First-principles data

Q: What does DFT (r2SCAN) give for a neutral Ge vacancy (3-fold site) in Y3Pt4Ge4 (C2/m) (33-atom cell)?
A: The mean radial displacement of the defect's first coordination shell (positive outward) is 0.021 Å and the maximum host-atom displacement Δr_max is 0.123 Å.